DFT results

According to r²SCAN, S at the C position neighboring O at an interstitial site (S_{C}–O_{i}) in 4H-silicon carbide (4H polytype, charge state 0, point group Cs) (remark: the structure may be metastable in r2SCAN) has an interatomic distance d_O–Si from the defect O, averaged over 3 adjacent Si atoms of 1.743 Å and a total spin moment m_spin of 0 μB.